When ZnGeN2 (Pna21) is measured, the band gap is 3.4 eV (direct). We ran HSE06 on orthorhombic zinc germanium nitride and found that its computed bandgap is 3.30 eV.

We ran r2SCAN on a (01-18)-oriented surface of AlCo2Fe2 [R-3m] and found that its surface energy is 2.60 J/m².